When Hf4IrRh3As4 in P-43m, cubic is calculated with LDA, the V/N is 18 Å^3/atom.
We ran r²SCAN on ordered Si2.5Ge0.5C2 in Imm2, orthorhombic (ε_[100] = +2%, uniaxial) and found that its unit-cell edge length a is 3.222 Å, its lattice parameter b is 16.41 Å, its c lattice constant is 4.569 Å, its crystal density is 3.589 g/cm3, its mean nearest-neighbor separation is 1.946 Å and its d_min(C–first shell) is 1.891 Å.
When Mo3Ag4Cu in P2/m, monoclinic is calculated with r²SCAN, the reflectance at 589 nm is 60.52 %, the real part of the complex refractive index at 589 nm is 3.330, the extinction coefficient at 589 nm is 3.872, the real part of the complex refractive index at 193 nm is 1.287 and the extinction coefficient at 193 nm is 1.976.
When TaNbSe in P4mm, tetragonal is calculated with rVV10, the elastic constant C33 is 73.20 GPa, the elastic constant C44 is 20.99 GPa, the ν (Hill average) is 0.272, the aggregate compressional wave velocity VP is 3.691 km s⁻¹, the polycrystalline transverse sound velocity is 2.067 km s⁻¹ and the θD from the mean sound velocity is 253.3 K.